Calculated properties

1. isolated slab with 5 metal-atom layers built from bulk ferroelectric Pca21 ZrO2 in the (111) orientation, polarization axis c, lattice free to relax in plane, areas based on the as-cleaved geometry, adsorbate-free: r2SCAN+rVV10 (remark: not checked against measurements; the k-mesh can miss a band edge) ionization energy (IE) of the surface toward which the polarization points 5.72 eV, IE of the P⁻ face 7.29 eV, depth of the conduction band minimum below the vacuum level of the positive polar face 2.85 eV, electron affinity of the negative polar surface 4.41 eV, computed band gap (counting any surface states) 2.9 eV
2. isolated slab with 8 metal-atom layers built from bulk ferroelectric Pca21 HfO2 in the (101) orientation, polar axis [001], NH3-covered surfaces (3 NH3/36 Å² each): one-shot HSE06 on r2SCAN+rVV10 orbitals and geometries (remark: not checked against measurements; it may have no barrier to the lower form; some molecules are loosely bound and turn easily; sensitive to the arrangement of H; only metastable; the k-mesh can miss a band edge) ionization energy (IE) of the surface toward which the polarization points 3.36 eV, IE of the P⁻ face 5.86 eV, depth of the conduction band minimum below the vacuum level of the positive polar face 0.87 eV, electron affinity of the negative polar surface 3.37 eV, computed band gap (counting any surface states) 2.5 eV